Computed values

Compound & Case & Theory & Remark & Result \\
\hline
1,3-cyclohexadiene overlayer on iridium(100) & 1.19 nm² cell, chd: 1,3-cyclohexadiene & rev-vdW-DF2 & not checked against measurements; at best metastable in rev-vdW-DF2; a forced packing, past saturation & mean adsorption energy per adsorbate at 4.2 per nm² (negative values mean binding) -1.31 eV; mean adsorption energy per adsorbate at 5.0 per nm² (negative values mean binding) -0.54 eV \\
CO/θ-CuAl$_2$(101) (Al/Cu-terminated) & surface cell area 1.41 nm² & optB88-vdW//rev-vdW-DF2 & not checked against measurements; the surface itself rearranges; at best metastable in rev-vdW-DF2; a forced packing, past saturation & mean adsorption energy per adsorbate at 17.1 per nm² (negative values mean binding) -0.45 eV \\
AlF/Rh(100) & surface cell area 1.16 nm² & r²SCAN+rVV10//rev-vdW-DF2 & not checked against measurements & mean adsorption energy per adsorbate at 12.0 per nm² (negative values mean binding) -4.42 eV; mean adsorption energy per adsorbate at 13.8 per nm² (negative values mean binding) -4.30 eV \\
NO on Ti$_5$Si$_3$(0001) with mixed Si/Ti termination & surface cell area 1.44 nm² & RPBE//rev-vdW-DF2 & not checked against measurements; the surface itself rearranges; at best metastable in rev-vdW-DF2; the program warned about an electronic state; may be far too high, as forms that rebuild the surface were set aside & mean adsorption energy per adsorbate at 9.0 per nm² (negative values mean binding) -1.74 eV \\
an adlayer of CH3 on Al-terminated NiAl(100) & 1.0 nm² cell & r²SCAN+rVV10//rev-vdW-DF2 & not checked against measurements & mean adsorption energy per adsorbate at 1.0 per nm² (negative values mean binding) -2.61 eV; mean adsorption energy per adsorbate at 6.0 per nm² (negative values mean binding) -2.55 eV; mean adsorption energy per adsorbate at 7.0 per nm² (negative values mean binding) -2.51 eV; mean adsorption energy per adsorbate at 8.0 per nm² (negative values mean binding) -2.47 eV; mean adsorption energy per adsorbate at 9.0 per nm² (negative values mean binding) -2.40 eV; mean adsorption energy per adsorbate at 10.0 per nm² (negative values mean binding) -2.23 eV \\